Calculated properties

mBEEF predicts that the (110) surface plane of L10 PdCd (8.5 Å thick layer) has a mean density of states in a window of roughly ±0.2 eV centred on EF of 0.444 states/eV per atom. LDA gives Cu2ZnSnSeTe3 in Cm a mean density of states in a window of roughly ±0.2 eV centred on EF of 0.104 states/eV per atom. r²SCAN predicts that the (010) surface plane of Ti₅In in Amm2 (7.3 Å thick layer) has a mean density of states in a window of roughly ±0.2 eV centred on EF of 1.334 states/eV per atom. SOGGA predicts that the (010) surface plane of eta-AuSn₄ in Ccce (11.7 Å thick layer) (remark: doubtful) has a mean density of states in a window of roughly ±0.2 eV centred on EF of 0.511 states/eV per atom. r²SCAN predicts that the (110) surface plane of V₂MoSi in Ama2 (5.8 Å thick layer) has a mean density of states in a window of roughly ±0.2 eV centred on EF of 1.077 states/eV per atom. r2SCAN+SOC gives the (100) surface plane of Pd₄Au₃Sn₂ in C2/m (8.4 Å thick layer) a mean density of states in a window of roughly ±0.2 eV centred on EF of 0.431 states/eV per atom. PBEsol predicts that the (010) surface of YScNi2Zn in Imm2 (10.4 Å film) has a mean density of states in a window of roughly ±0.2 eV centred on EF of 0.886 states/eV per atom. HSE06 predicts that the (100) surface plane of LaIrAuGa₂ in P4/nmm (8.6 Å thick layer) has a mean density of states in a window of roughly ±0.2 eV centred on EF of 0.360 states/eV per atom. PBEsol gives the (11-20) surface of Sr2NiCuP2 in P-6m2 (5.9 Å film) a mean density of states in a window of roughly ±0.2 eV centred on EF of 0.700 states/eV per atom. PBEsol predicts that the (110) surface of Fe5CoNi4 in P4/m (7.9 Å film) has a mean density of states in a window of roughly ±0.2 eV centred on EF of 0.974 states/eV per atom, a spin polarization ratio near the Fermi energy of -57.66 % and a highest spin magnetic moment among all atomic sites of 2.979 Bohr magnetons. r²SCAN predicts that the (100) surface of Ca2Pd3Sb2 in C2/m (14.9 Å film) has a mean density of states in a window of roughly ±0.2 eV centred on EF of 0.449 states/eV per atom. r²SCAN predicts that SrCaF₂ in R-3m has a mean density of states in a window of roughly ±0.2 eV centred on EF of 0.207 states/eV per atom and a mean magnitude of the group velocity on the Fermi surface of 2.862 10⁵ m/s. MS-B86bl predicts that the (110) surface plane of quaternary Heusler MnRhCoSn in F-43m (8.6 Å thick layer) has a mean density of states in a window of roughly ±0.2 eV centred on EF of 0.466 states/eV per atom, a spin polarization ratio near the Fermi energy of 23.59 % and a highest spin magnetic moment among all atomic sites of 3.911 Bohr magnetons. PBEsol predicts that TiVCrMn in P4mm has a mean density of states in a window of roughly ±0.2 eV centred on EF of 0.936 states/eV per atom, a mean magnitude of the group velocity on the Fermi surface of 4.079 10⁵ m/s, a Voigt–Reuss–Hill shear modulus of 80.50 GPa, a VRH Young's modulus of 214.8 GPa, an elastic stiffness constant C11 of 380.4 GPa and an elastic stiffness constant C12 of 141.2 GPa. PBEsol predicts that the (10-10) surface plane of Mo₂CoNi₂Si₄ in P-3m1 (9.8 Å thick layer) has a mean density of states in a window of roughly ±0.2 eV centred on EF of 0.708 states/eV per atom. WC predicts that the (110) surface plane of VWSn in I4/mmm (4.5 Å thick layer) has a mean density of states in a window of roughly ±0.2 eV centred on EF of 1.206 states/eV per atom, a spin polarization ratio near the Fermi energy of -18.32 % and a highest spin magnetic moment among all atomic sites of 0.858 Bohr magnetons. HSE06 gives Fe₂Pd₆Au in Fmmm a mean density of states in a window of roughly ±0.2 eV centred on EF of 0.379 states/eV per atom, a spin polarization ratio near the Fermi energy of -44.65 % and a highest spin magnetic moment among all atomic sites of 3.675 Bohr magnetons. GAM gives the (10-10) surface plane of Ti₆PtGe₂ in P-62m (6.2 Å thick layer) a mean density of states in a window of roughly ±0.2 eV centred on EF of 1.575 states/eV per atom. LDA gives the (001) surface plane of La₃Ni₂Si₃ in Cmcm (7.6 Å thick layer) a mean density of states in a window of roughly ±0.2 eV centred on EF of 1.338 states/eV per atom. PBEsol gives CrFe₂Rh in I4/mmm (remark: doubtful) a mean density of states in a window of roughly ±0.2 eV centred on EF of 1.250 states/eV per atom, a mean magnitude of the group velocity on the Fermi surface of 2.656 10⁵ m/s, a spin polarization ratio near the Fermi energy of -4.66 %, a Voigt–Reuss–Hill shear modulus of 114.0 GPa, a VRH Young's modulus of 263.9 GPa and an elastic stiffness constant C11 of 206.7 GPa. PBEsol predicts that the (010) surface plane of Ni₃AgSn₂Sb in Cm (8.2 Å thick layer) has a mean density of states in a window of roughly ±0.2 eV centred on EF of 0.656 states/eV per atom. r²SCAN predicts that the (110) surface plane of RhPd₄Ni₄ in I4/mmm (11.2 Å thick layer) has a mean density of states in a window of roughly ±0.2 eV centred on EF of 1.004 states/eV per atom, a spin polarization ratio near the Fermi energy of -64.92 % and a highest spin magnetic moment among all atomic sites of 1.090 Bohr magnetons. LDA gives the (110) surface plane of half-Heusler CaAuBi (14.5 Å thick layer) a mean density of states in a window of roughly ±0.2 eV centred on EF of 0.129 states/eV per atom. r²SCAN gives the (11-20) surface plane of MoRuGe in P-6m2 (4.2 Å thick layer) a mean density of states in a window of roughly ±0.2 eV centred on EF of 0.797 states/eV per atom.